Calculated properties

[r²SCAN+rVV10] (111) slab in vacuum with 5 cation layers cleaved from bulk cubic HfO2 (space group P-43m), with 2 × (O replaced by 2 F) on each face per 44 Å² cell (remark: not checked against measurements; the film left that phase as it relaxed, and what it became depends on the search): area-normalized excess energy ΔE/2A (average of both faces, relative to the crystal and free HF and H2O at 0 K) = -0.265 J m-2, relative energy ΔE with the bulk m-phase (P21/c) and isolated HF and H2O at 0 K as reference states = 78.7 meV per cation, absolute vacuum-level difference between the two surfaces = 0.00 eV
[DD-PBE0] single O2 molecule in an interstitial position in amorphous InGaZnO4, at a site beside a void where it rests at charge 0 as a triplet O2 molecule, with O bonded to Zn at 2.47 Å, and O bonded to In at 2.52 Å, In at 2.59 Å (remark: a learned potential made the glass; not checked against measurements, and a related check on crystals missed; one site in one model): (-2/0) level's depth below the conduction band minimum = 1.20 eV, (-1/0) level's depth below the conduction band minimum = 1.33 eV, (-2/-1) level's depth below the conduction band minimum = 1.07 eV